{"formula": "the gas-phase dissociation Ga(SH)⁺ → Ga + SH⁺", "xc": "ωB97M-V//ωB97X-D3(BJ)", "remark": "not checked against measurements", "energy change on dissociation at 0 K [eV]": 5.04}
{"formula": "gas-phase fragmentation of the rearranged RuO2I2⁺ cation to I⁺ and neutral RuO2I", "xc": "ωB97M-V//ωB97X-D3(BJ)", "remark": "not checked against measurements; includes a large, rough spin-orbit shift", "energy change on dissociation at 0 K [eV]": 2.44}
{"formula": "gas-phase dissociation SnF4(SMe2)⁺ (in loosely held pieces) → SnF4⁺ + Me2S", "xc": "ωB97M-V//ωB97X-D3(BJ)", "remark": "not checked against measurements", "energy change on dissociation at 0 K [eV]": 5.73}
{"formula": "the gas-phase dissociation Htfac⁻ → CF3C(OH)CHCO⁻ (rearranged) + CH3", "case": "parent molecule: trifluoroacetylacetone (enol)", "xc": "ωB97M-V//ωB97X-D3(BJ)", "remark": "not checked against measurements", "energy change on dissociation at 0 K [eV]": 1.11}
{"formula": "gas-phase dissociation TaCl4(NMe2)⁺ → TaCl4 + NMe2⁺", "xc": "ωB97M-V//ωB97X-D3(BJ)", "remark": "not checked against measurements; a ground state's spin is unsure; the ion is taken intact, though it has a lower isomer", "energy change on dissociation at 0 K [eV]": 3.41}
{"formula": "AlH(SH)⁻(g) → Al(SH)⁻(g) + H(g)", "xc": "ωB97M-V//ωB97X-D3(BJ)", "remark": "not checked against measurements", "energy change on dissociation at 0 K [eV]": 3.05}
{"formula": "the gas-phase dissociation GeEt3Cl⁺ → GeEt2Cl + C2H5⁺", "xc": "ωB97M-V//ωB97X-D3(BJ)", "remark": "not checked against measurements", "energy change on dissociation at 0 K [eV]": 2.40}
{"formula": "gas-phase dissociation Ru(chd)(CO)3⁻ (rearranged) → Ru(chd)(CO)2⁻ + CO", "case": "chd: 1,3-cyclohexadiene", "xc": "ωB97M-V//ωB97X-D3(BJ)", "remark": "not checked against measurements", "energy change on dissociation at 0 K [eV]": 0.78}
{"formula": "gas-phase dissociation CH2FCF3⁻ (much stretched) → CF3⁻ + CH2F", "case": "parent molecule: 1,1,1,2-tetrafluoroethane", "xc": "ωB97M-V//ωB97X-D3(BJ)", "remark": "not checked against measurements; the ion is at best metastable", "energy change on dissociation at 0 K [eV]": 1.79}
{"formula": "gas-phase dissociation n-C3F7OCF=CF2⁺ → CF2OCFCF2 + C2F5⁺", "case": "parent molecule: perfluoro(propyl vinyl ether)", "xc": "ωB97M-V//ωB97X-D3(BJ)", "remark": "not checked against measurements", "energy change on dissociation at 0 K [eV]": 3.71}
{"formula": "gas-phase dissociation GaMe2(NCO)⁺ → GaMe2⁺ + NCO", "xc": "ωB97M-V//ωB97X-D3(BJ)", "remark": "not checked against measurements", "energy change on dissociation at 0 K [eV]": 1.15}
{"formula": "gas-phase dissociation WCl5(NHMe2)⁺ → WCl4(NHMe2) + Cl⁺", "xc": "ωB97M-V//ωB97X-D3(BJ)", "remark": "not checked against measurements; far from the other functionals", "energy change on dissociation at 0 K [eV]": 7.33}
{"formula": "SnH2Br2⁻(g) → SnHBr2⁻(g) + H(g)", "xc": "ωB97M-V//ωB97X-D3(BJ)", "remark": "not checked against measurements", "energy change on dissociation at 0 K [eV]": 1.26}
{"formula": "the gas-phase dissociation PCl2(NHtBu)⁺ → PCl2 + NHtBu⁺ (rearranged)", "xc": "ωB97M-V//ωB97X-D3(BJ)", "remark": "not checked against measurements; the ion is at best metastable", "energy change on dissociation at 0 K [eV]": -0.35}
{"formula": "gas-phase dissociation BH2(vinyl)⁻ → BH(vinyl) + H⁻", "xc": "ωB97M-V//ωB97X-D3(BJ)", "remark": "not checked against measurements", "energy change on dissociation at 0 K [eV]": 3.92}
{"formula": "gas-phase dissociation SnMe(OMe)3⁺ → SnMe(OMe)2⁺ + OCH3", "xc": "ωB97M-V//ωB97X-D3(BJ)", "remark": "not checked against measurements", "energy change on dissociation at 0 K [eV]": 1.30}